First-principles data

At the SevenNet-0 (machine-learned potential) level, Zn<sub>2</sub>SiO<sub>4</sub> (I-42d) (under biaxial strain of -3% in the (001) plane) shows an energy difference ΔE with respect to the unstrained lattice of 7.868 meV per atom and a direction-averaged in-plane stress σ<sub>ip</sub> (positive for tension) of -3.365 GPa.